{"formula": "NaFe(SO4)F", "sg": "C2/c", "xc": "HSE06", "ε∞": 2.48, "n": 1.57, "birefringence magnitude": 0.032, "electronic zero-frequency reflectivity R(0)": 0.050, "electronic polarizability [Å³ per formula unit]": 7.54}
{"formula": "BaIn2ZrF8", "sg": "P2/m, monoclinic", "xc": "r²SCAN", "remark": "has imaginary modes", "ε∞": 2.98, "n": 1.73, "birefringence magnitude": 0.085, "electronic zero-frequency reflectivity R(0)": 0.071, "electronic polarizability [Å³ per formula unit]": 21.4, "highest polar longitudinal optical phonon frequency [cm-1]": 557}